formula, space group, theory, result
Pd2TeSe6, P-31m, SevenNet-l3i5 (machine-learned potential), GH 8.21 GPa; isotropic Young's modulus in the Voigt–Reuss–Hill (VRH) scheme 22.28 GPa; c11 75.41 GPa; c12 28.89 GPa; c13 21.67 GPa; c33 17.51 GPa
KInIBr2, P1, PET-OMAD-S+D3(BJ) (machine-learned potential), GH 3.54 GPa; isotropic Young's modulus in the Voigt–Reuss–Hill (VRH) scheme 9.97 GPa; highest Gamma-point phonon wavenumber of the calculated cell 164.3 cm⁻¹; mixing energy relative to KInI3 and KInBr3 in the R3 structure 1.904 meV atom⁻¹; νH 0.406; longitudinal sound velocity vl (polycrystalline) 2.320 km/s
La3RhAl3Ge2, P-62m, PET-OMat-S (machine-learned potential), GH 35.60 GPa; isotropic Young's modulus in the Voigt–Reuss–Hill (VRH) scheme 91.85 GPa; c11 91.91 GPa; c12 52.07 GPa; c13 61.40 GPa; c33 141.2 GPa
AgLiCdSiSe2S2, P1, PET-OMAD-S+D3(BJ) (machine-learned potential), GH 16.00 GPa; isotropic Young's modulus in the Voigt–Reuss–Hill (VRH) scheme 43.58 GPa; highest Gamma-point phonon wavenumber of the calculated cell 513.6 cm⁻¹; mixing energy relative to AgLiCdSiS4 and AgLiCdSiSe4 in the I-4 structure -0.325 meV atom⁻¹; νH 0.362; longitudinal sound velocity vl (polycrystalline) 4.000 km/s